Simulation summary

Calculations on the aqueous species WO3Cl2³⁻ (trigonal-bipyramidal geometry, spin doublet) with B3LYP-D4/C-PCM with 12 explicit outer waters (remark: a species may have a lower form) yield a W–Cl bond length (avg.) of 2.519 Å, a ⟨r(W–O_oxo)⟩ of 1.841 Å, a number of H-bonds donated to outer-shell waters of 0.00 and a number of H-bonds accepted from outer-shell waters of 10.